At the PBEsol level, PdAu4Sn (space group C2/m) (+0.75% biaxial strain in the (010) plane) (remark: without LO-TO splitting) shows an ω_max(Γ) of 148 cm⁻¹.
According to HSE06, tetragonal NbRuSi (space group P4/nmm) has a calculated band gap of 0.00 eV. Experiment gives NbRuSi (TiFeSi type, oI36, Ima2) a band gap of 0 eV (a metal, no gap).